According to DFT (r2SCAN), the (0001) surface of NiRhF6 [R-3] (ending in Ni over 3 F, from the bulk band edges) has an electron affinity (EA) of 8.31 eV.

According to r2SCAN+U, the (010) surface of CoMnV₄O₁₂ [P1] (terminated by O (out of VO), with V (out of VO) and O beneath, from the bulk band edges) has an electron affinity (EA) of 5.82 eV.

At the hybrid DFT (HSE06) level, the (10-14) surface of Ba2Re6S11 [R-3c] (ending in S over S, Re and S, from the bulk band edges) shows an electron affinity (EA) of 2.75 eV.

According to hybrid DFT (HSE06), the (101) surface of chalcopyrite BeSnAs₂ [I-42d] (As-terminated, with Sn beneath, from the bulk band edges) has an electron affinity (EA) of 3.47 eV.

According to DFT (r2SCAN), the (20-1) surface of SrTi(PO4)2 [C2/c] (ending in half a plane of SrO2 over 2 O, from the bulk band edges) has an electron affinity (EA) of 4.84 eV.

At the hybrid DFT (HSE06) level, the (010) surface of wolframite-type scandium tantalate [P2/c] (terminated by 2 O, with Sc beneath, from the bulk band edges) shows an electron affinity (EA) of 2.28 eV.

At the DFT (r2SCAN) level, the (100) surface of LiAlSi [F-43m] (ending in LiAl over Si, from the bulk band edges) shows an electron affinity (EA) of 3.03 eV.

At the hybrid DFT (HSE06) level, the (001) surface of BaF₃ [Pmmn] (terminated by 2 F, with Ba beneath, from the bulk band edges) shows an electron affinity (EA) of 6.01 eV.

According to hybrid DFT (HSE06), the (20-1) surface of Y₂Si₉B₃₆C [Cm] (terminated by a half layer of Y, with Si beneath, from the bulk band edges) has an electron affinity (EA) of 3.30 eV.

At the hybrid DFT (HSE06) level, the (100) surface of TlEuMo₂O₈ [P4/nnc] (terminated by 2 O, with 2 O and TlEuMo₂ beneath, from the bulk band edges) shows an electron affinity (EA) of 5.41 eV.

At the hybrid DFT (HSE06) level, the (010) surface of Sr₂NbN₃ [C2/c] (terminated by 2 Sr, with 2 N beneath, from the bulk band edges) shows an electron affinity (EA) of -0.45 eV.

According to r2SCAN+rVV10, the (01-12) surface of Ba₃AgUS₆ [R-3c] (terminated by a half layer of BaAg, with S beneath, from the bulk band edges) has an electron affinity (EA) of 2.31 eV.